Simulation summary

NiAs-type SnCu (P63/mmc); r2SCAN+D3(BJ); average DOS within approximately ±0.4 eV of the Fermi level 0.316 states/eV per atom
Ag$_6$InGa$_8$ (R$\bar{3}$); PBEsol (remark: doubtful); average DOS within approximately ±0.4 eV of the Fermi level 0.275 states/eV per atom
Al4Ti3C6 (R-3m), neutral C vacancy (next to 3 Al and 3 Ti), 52-atom cell; r2SCAN; average DOS within approximately ±0.4 eV of the Fermi level 0.174 states/eV per atom
Sc$_8$Hf$_2$Zr (P$\bar{1}$), tantalum replacing scandium (Ta$_{Sc}$) (next to 2 Hf, 9 Sc and 1 Zr), 1 in every 24 substituted; PBEsol; average DOS within approximately ±0.4 eV of the Fermi level 1.472 states/eV per atom